Formula  Symmetry  System  Method  Remark  Result
SnPt2S2TeSe3  Cm  -  rVV10  -  volume 23.2 Å³/atom
AgFrS  Cmcm, no. 63  -  GGA-PBEsol  -  bulk modulus 16 GPa
AlRuMn  P4/nmm, no. 129  -  PET-OMat-S (machine-learned potential)  -  bulk modulus 205 GPa
SnGaMg6  P4/mmm, no. 123  -  GGA-PBEsol  -  bulk modulus 45 GPa
In2ScLaN4  C2/m, no. 12  -  r²SCAN  -  formation energy -0.83 eV/atom
iron digermanide  I4/mcm, no. 140  -  PET-OMat-S (machine-learned potential)  -  volume 14.6 Å³/atom
Ag2Pt5  I4/mmm  -  HSE  -  calculated band gap 0.00 eV
Cs2ThBr5I  I4mm  -  optB88-vdW  doubtful: it includes the strain energy of another functional's geometry  formation energy -2.13 eV/atom
Pd3V2  I4/mmm, no. 139  -  HSE  -  density of states within about 0.2 eV of the Fermi level 0.616 states/eV per atom
BeNa2GeSe3S  P1, no. 1  under biaxial strain of -1.5% in the (001) plane  PET-OMat-S (machine-learned potential)  -  volume 23.6 Å³/atom
CrMo2VO6  R3, no. 146  at p = 8 GPa  HSE12s  -  calculated band gap 0.00 eV
SrMgAgSn2  I-4m2  -3% uniaxial strain along [001]  WC  -  calculated band gap 0.00 eV